Simulation summary

| Formula | Symmetry | System | Method | Result |
|---|---|---|---|---|
| La8Sb3AsTe4 | R-3m | 121Sb Mössbauer spectrum | r²SCAN+rVV10 | isomeric shift of Sb referred to InSb 1.20 mm/s; e²qQ for Sb -0.64 mm/s; electric field gradient (EFG) V<sub>zz</sub> at antimony nuclei 1.47 ×10²¹ V/m²; antimony electric field gradient (EFG) asymmetry parameter 0.13 |
| CoAgZn6 | Pmm2 | - | r2SCAN meta-GGA | net spin moment 0.00 μ_B/atom |
| Pd<sub>2</sub>AgSe | Cmcm | - | r2SCAN meta-GGA | average Pd Bader charge 0.02 e; average Ag Bader charge 0.09 e; average Se Bader charge -0.14 e |
| CsAc(TeO<sub>3</sub>)<sub>2</sub> | C2/c | - | r2SCAN meta-GGA | V/N 20.9 Å³/atom |
| Sc<sub>4</sub>Ru<sub>5</sub>In | P4/mmm | - | r2SCAN meta-GGA | calculated band-gap energy 0.00 eV |
| Y<sub>6</sub>AuBr<sub>10</sub> | P-1 | - | r²SCAN+rVV10 | free-carrier plasma frequency 1.59 eV; rms band velocity at the Fermi level 3.06 ×10⁵ m/s; λ × ρ<sub>0</sub> 61.3 ×10⁻¹⁶ Ω m²; ω<sub>p</sub>,min 1.19 eV; max. plasma freq. 1.89 eV; resistivity scaling figure of merit ρλ for the best axis 45.6 ×10⁻¹⁶ Ω m² |
| Sc<sub>2</sub>H<sub>4</sub>S | R-3m | - | r2SCAN meta-GGA | reflectance at 450 nm 29 %; reflectance at 550 nm 28 %; reflectance at 633 nm 27 %; reflectance at 650 nm 27 % |
| GaCrAsO<sub>6</sub> | P4<sub>2</sub>nm | - | r²SCAN+U | saturation magnetisation μ_0M_s 0.27 T |
| HfTiAg2 | P4mm | - | r2SCAN meta-GGA | D(E<sub>F</sub>) 0.59 per eV per atom |
| Sr<sub>2</sub>Ir<sub>3</sub>Zn<sub>9</sub> | C2/c | 193Ir Mössbauer parameters | r2SCAN meta-GGA | site-averaged isomer shift δ<sub>IS</sub> (rel. to Ir metal) 0.22 mm/s |
| YFeAl | Amm2 | - | r2SCAN meta-GGA | second-order elastic constant C<sub>11</sub> 161 GPa; second-order elastic constant C<sub>12</sub> 38.0 GPa; second-order elastic constant C<sub>13</sub> 47.4 GPa; second-order elastic constant C<sub>22</sub> 165 GPa; second-order elastic constant C<sub>23</sub> 42.2 GPa; second-order elastic constant C<sub>33</sub> 158 GPa |
| AgNiO(AsO4) | P-1 | - | r²SCAN+U | average Ag Bader charge 1.11 e; average Ni Bader charge 1.50 e; average As Bader charge 2.81 e; average O Bader charge -1.08 e |